First-principles data

Formula & Space group & Method & Remark & Result \\
\hline
Tb$_2$O(SeO$_3$)$_2$ & P4$_2$/ncm, #138 & DFT (r2SCAN) & 4f levels left out & energy above hull 0.0 meV/atom; density 6.66 g/cm³ \\
Li$_5$PuSe$_4$ & Immm, #71 & DFT (r2SCAN) & - & computed least direct gap 1.06 eV; computed band gap with spin-orbit coupling 0.75 eV \\
HfPd$_5$In$_4$ & P4/mmm, #123 & DFT (r2SCAN) & - & volume 17.7 Å³ per atom \\
ordered Ba$_{0.5}$Sr$_{0.5}$CdF$_4$ & I$\bar{4}$, #82 & DFT (r2SCAN) & - & mean electron effective mass 0.56 electron masses \\
Rb$_{4}$S$_{5}$U & No. 87 & r2SCAN+rVV10 shifted to the HSE06 gap & - & refractive index at long wavelengths 2.00; electronic permittivity 4.01; refractive index at 589 nm 2.31; birefringence at long wavelengths 0.063; birefringence at 589 nm 0.333; onset of direct absorption at 1 per μm 2.32 eV \\
AgCoInF$_6$ & P$\bar{3}$1c, #163 & r2SCAN+U shifted to the HSE06 gap & - & refractive index at long wavelengths 1.53; electronic permittivity 2.35; refractive index at 589 nm 1.55; birefringence at long wavelengths 0.028; birefringence at 589 nm 0.029; Abbe number 49 \\
LiNiInF$_6$ & P4$_2$nm, #102 & r2SCAN+U & - & volume 11.8 Å³ per atom \\
TmCuAl & P$\bar{6}$2m, #189 & DFT (r2SCAN) & - & unscreened plasma energy of free electrons 4.19 eV; least unscreened plasma energy over polarisations 3.84 eV; lowest plasmon 14.75 eV; plasmonic quality −ε1/ε2 at 633 nm 0.11; sunlight absorbed by an opaque piece 41 %; daylight through a 10 nm film 24 % \\
YSc$_2$AlS$_6$ & R3, #146 & DFT (r2SCAN) & - & mean Bader basin volume (Y) 14.4 Å³; mean Bader basin volume (Sc) 10.3 Å³; mean Bader basin volume (Al) 5.0 Å³; mean Bader basin volume (S) 28.7 Å³ \\
Y$_2$MgZrO$_6$ & P2$_1$/c, #14 & DFT (r2SCAN) & - & elastic constant (C44) 103 GPa; elastic constant (C55) 77.3 GPa; elastic constant (C66) 78.8 GPa; elastic constant (C15) -4.6 GPa; elastic constant (C25) 11.5 GPa; elastic constant (C35) -16.1 GPa \\
Ni$_9$Ga$_2$Sn & P4/mmm, #123 & DFT (r2SCAN) & metallic, and in good metals electrons carry most of the heat & bulk over shear modulus 2.19; longitudinal sound speed 5.79 km/s; transverse sound speed 3.09 km/s; mean sound speed 3.45 km/s; Debye temperature 454 K; minimum lattice thermal conductivity 1.3 W/(m K) \\
Sn2O(CN2) & Pccn & DFT (r2SCAN) & - & bulk modulus 26 GPa \\
Ca$_3$Pd$_4$Sn$_7$ & C2/m, #12 & DFT (r2SCAN) & - & electrons per atom (filled shells, Pd 4d) 9.4; band centre from the Fermi level (filled shells, Pd 4d) -3.42 eV; electrons per atom (filled shells, Sn 5s) 1.5; band centre from the Fermi level (filled shells, Sn 5s) -7.35 eV; electrons per atom (filled shells, Sn 5p) 2.9; band centre from the Fermi level (filled shells, Sn 5p) -3.03 eV \\
Hf$_2$Ir$_5$Ge & Pbam, #55 & DFT (r2SCAN) & - & interband ε2 (0.5 eV) 29; interband ε2 (0.75 eV) 25; interband ε2 (1 eV) 25; interband ε2 (1.25 eV) 28; interband ε2 (1.5 eV) 29; interband ε2 (2 eV) 23 \\
HfPdAl$_2$ & P4/mmm, #123 & DFT (r2SCAN) & - & width of hyperbolic range 0.00 eV; mean interband ε2 from 800 to 2500 nm 31 \\
MnH2Te2 & C2/m & r2SCAN+rVV10 & - & states at the Fermi level per eV per atom of its element (Mn 3d) 0.25; states at the Fermi level per eV per atom of its element (H 1s) 0.001; states at the Fermi level per eV per atom of its element (Te 5s) 0.006; states at the Fermi level per eV per atom of its element (Te 5p) 0.41 \\
Ag$_3$Mg$_2$P$_5$O$_{16}$ & P2/c, #13 & DFT (r2SCAN) & - & distance to the next valence band 0.00 eV \\
Zr$_2$CoPTe & P6$_3$/mmc, #194 & DFT (r2SCAN) & - & formation energy -1.06 eV per atom \\
TaRhPt$_2$ & I4/mmm, #139 & DFT (r2SCAN) & - & formation energy -0.71 eV per atom \\
LaMgRh$_2$Ga$_2$ & P$\bar{3}$m1, #164 & DFT (r2SCAN) & - & unscreened plasma energy of free electrons 3.87 eV; least unscreened plasma energy over polarisations 2.54 eV; lowest plasmon 13.94 eV; plasmonic quality −ε1/ε2 at 633 nm 0.35; sunlight absorbed by an opaque piece 42 %; daylight through a 10 nm film 31 % \\
Pt2Cm5O12 & C2/m & DFT (r2SCAN) & - & largest spin moment within a sphere 6.32 μB \\
LaIr$_2$Al$_3$ & P6/mmm, #191 & DFT (r2SCAN) & - & plasma frequency 4.76 eV; rms Fermi velocity 6.56 ×10⁵ m/s; resistivity times mean free path 15.8 ×10⁻¹⁶ Ω m²; lowest plasma frequency 3.09 eV; highest plasma frequency 6.99 eV; resistivity times mean free path along best axis 7.89 ×10⁻¹⁶ Ω m² \\
InSbS$_3$ & C2/m, #12 & r2SCAN+rVV10 shifted to the HSE06 gap & - & refractive index at 589 nm (at 39° from a) 3.12; refractive index at 589 nm (along b) 3.61; refractive index at 589 nm (at 36° from c) 3.83 \\
NbCoB & P$\bar{6}$2m, #189 & DFT (r2SCAN) & metallic, and in good metals electrons carry most of the heat & bulk over shear modulus 1.60; longitudinal sound speed 7.69 km/s; transverse sound speed 4.49 km/s; mean sound speed 4.98 km/s; Debye temperature 667 K; minimum lattice thermal conductivity 1.9 W/(m K) \\
Na$_2$Np$_2$O$_7$ & P2$_1$/c, #14 & r2SCAN+U & - & electrons per atom (filled shells, Np 6d) 1.7; band centre from the valence band top (filled shells, Np 6d) -3.48 eV; electrons per atom (filled shells, Np 5f) 3.6; band centre from the valence band top (filled shells, Np 5f) -1.53 eV; electrons per atom (filled shells, O 2p) 4.5; band centre from the valence band top (filled shells, O 2p) -2.46 eV \\
ordered SrMg$_{0.5}$Zn$_{0.5}$Cu$_3$ & C2/m, #12 & DFT (r2SCAN) & - & electrons per atom (filled shells, Cu 3d) 9.8; band centre from the Fermi level (filled shells, Cu 3d) -3.06 eV; electrons per atom (filled shells, Zn 3d) 10; band centre from the Fermi level (filled shells, Zn 3d) -7.45 eV \\
Tl2BaSnTe4 & I-42m & r2SCAN+rVV10 shifted to the HSE06 gap & - & computed onset above band gap 0.56 eV; onset of direct absorption at 10 per μm 1.72 eV; direct absorption at 589 nm 13 per μm; efficiency of an ideal solar cell 0.5 μm thick by direct absorption 18.3 % \\
HfZr$_2$As$_2$ & P4/mbm, #127 & DFT (r2SCAN) & - & states at the Fermi level per eV per atom of its element (Hf 5d) 0.66; states at the Fermi level per eV per atom of its element (Zr 4d) 0.45; states at the Fermi level per eV per atom of its element (As 4s) 0.011; states at the Fermi level per eV per atom of its element (As 4p) 0.076 \\
CrHf$_3$Te$_8$ & R$\bar{3}$m, #166 & r2SCAN+rVV10 & - & mean Bader basin volume (Cr) 12.4 Å³; mean Bader basin volume (Hf) 14.7 Å³; mean Bader basin volume (Te) 38.7 Å³ \\
SrCaSn2P2 & P4mm & r2SCAN+rVV10 & - & unscreened plasma energy of free electrons 4.29 eV; least unscreened plasma energy over polarisations 1.86 eV; lowest plasmon 14.01 eV; sunlight absorbed by an opaque piece 54 %; daylight through a 10 nm film 42 %; width of hyperbolic range 0.53 eV \\
ZrNbAl$_4$ & F$\bar{4}$3m, #216 & DFT (r2SCAN) & - & interband ε2 (0.5 eV) 80; interband ε2 (0.75 eV) 37; interband ε2 (1 eV) 28; interband ε2 (1.25 eV) 21; interband ε2 (1.5 eV) 20; interband ε2 (2 eV) 25 \\
Ba$_2$CrS$_4$ & Pnma, #62 & r2SCAN+rVV10 & - & elastic constant (C44) 15.2 GPa; elastic constant (C55) 17.4 GPa; elastic constant (C66) 24.6 GPa \\